According to r²SCAN, Cd substituting for Ag (site 3 of 4) in Ag4Zn8Ga (Pmm2) (12.5% Cd) has a unit cell dimension a of 2.778 Å, a unit cell dimension b of 4.393 Å, a c lattice constant of 17.00 Å, a ⟨dNN⟩ (dopant site, 12-fold coordination) of 2.801 Å and a volumetric strain based on volume per atom of 1.074 %.
According to r²SCAN, a Sn(In) center (next to 4 In, 4 Mg and 4 Y) in monoclinic Mg-Y-In compound Mg2YIn3 (C2/m) (1 out of 18) has a unit cell dimension a of 4.548 Å, a unit cell dimension b of 13.92 Å, a c lattice constant of 4.464 Å, a ⟨dNN⟩ (dopant site, 12-fold coordination) of 3.252 Å and a volumetric strain based on volume per atom of -0.048 %.
At the r²SCAN level, a Ga(Sn) center in a sheet of zirconium tin sulfide (ZrSnS4) (1 out of 6) shows a unit cell dimension a of 3.629 Å, a unit cell dimension b of 6.454 Å, a thickness between the outermost atoms of 3.265 Å, a ⟨dNN⟩ (dopant site, 6-fold coordination) of 2.585 Å and a relative variation of the area per atom of -1.000 %.
At the r²SCAN level, Ir substituting for In in thortveitite-type In2Ge2O7 (C2/m) (1 in 6) shows a unit cell dimension a of 6.670 Å, a unit cell dimension b of 8.784 Å, a c lattice constant of 4.897 Å, a ⟨dNN⟩ (dopant site, 6-fold coordination) of 2.063 Å and a volumetric strain based on volume per atom of -1.727 %.